Computed values

Compound; Theory; Remark; Result
4H-SiC(000-1)–PdCu3 interface; r2SCAN with HSE06 band edges; this method failed its lab check; "Schottky barrier to the conduction band 1.40 eV; Schottky barrier to the valence band 1.74 eV"
Ni(001)–rutile-type GeO2(110) interface; r2SCAN+rVV10; this method failed a lab check: a work of adhesion's change between two substrates; "work of separation W_sep 1.89 J/m²; work of adhesion (lesser of the work of separation and twice the metal surface energy) 1.89 J/m²; contact angle θ 111 degrees"
Fm-3m TbAs(100)/C2/m Hf2Te(001) interface; r2SCAN+rVV10; -; "work of separation W_sep 0.92 J/m²; minimum interfacial distance 2.67 Å; ΔΦ (TbAs relative to Hf2Te) 0.60 eV"
AgSbO3/KTa0.5Sb0.5O3 on AgSbO3(001); a dielectric-dependent hybrid with spin–orbit coupling; this method failed a lab check: barrier for electrons; CBO (KTa0.5Sb0.5O3 − AgSbO3) 3.209 eV